DFT results

We ran DFT-PBEsol on the neutral Cs vacancy (6-fold site) in tetragonal Cs3GeF7 (P4/mbm) (44-atom cell, from the pure elements) and found that its formation energy E_f is 5.70 eV.
When LaCu4Ga (F-43m) is calculated with DFT (LDA), the calculated gap between the highest occupied and lowest unoccupied levels is 0.048 eV.
When a sheet of ZnAs2F12 (P-1) (1 layer) is calculated with r²SCAN+D3(BJ), the ionization energy is 11.17 eV.
We ran hybrid DFT (HSE06) on a (100) slab of D023 MgAg3 (I4/mmm) (4.1 Å film) (remark: doubtful: it includes the strain energy of another functional's geometry) and found that its surface formation energy is 0.95 J m⁻².